DFT results

- Sr2Pt4Zn3In [P-4m2]: DFT-PBEsol density of electronic states g(E) within roughly 0.4 eV on either side of the Fermi level 0.343 states/eV per atom
- Mg₂Sc₃Ni₂, (110) surface slab, ≈11-Å-thick layer with the outermost Mg substituted by In, indices in the ordered crystal's lattice basis: DFT (r2SCAN) density of electronic states g(E) within roughly 0.2 eV on either side of the Fermi level 0.796 states/eV per atom, spin polarization near EF 5.44 %, maximum spin magnetic moment on a single atom 0.447 Bohr magnetons
- Fe3Ge [Pm-3m], Li substituting for Ge, 1 in 8: DFT (r2SCAN) density of electronic states g(E) within roughly 0.4 eV on either side of the Fermi level 0.472 states/eV per atom, spin polarization near EF -9.21 %, maximum spin magnetic moment on a single atom 2.718 Bohr magnetons
- CrPd14Ga [P4/mmm], neutral Pd vacancy (site 3 of 5), 32-atom cell, from the pure elements: hybrid DFT (HSE06) (remark: doubtful: it includes the strain energy of another functional's geometry) formation energy E_f 1.48 eV
- ZnInGeAs3 [Cm], (010) surface, 8.2 Å film: DFT (LDA) valence band maximum below the vacuum level 5.09 eV
- A15 Mo₃Sn, Hf incorporated on the Mo sublattice, substituted fraction x = 1/24: DFT-PBEsol density of electronic states g(E) within roughly 0.4 eV on either side of the Fermi level 0.559 states/eV per atom
- gamma′-trinickel aluminide, Au incorporated on the Al sublattice, substituted fraction x = 1/8: PBEsol+SOC (remark: doubtful) net μ_spin per cell 6.042 Bohr magnetons
- ordered Cs₀.₅Rb₀.₅CdSb₀.₅As₀.₅ [Imm2]: DFT-PBEsol ΔHf -0.40 eV/atom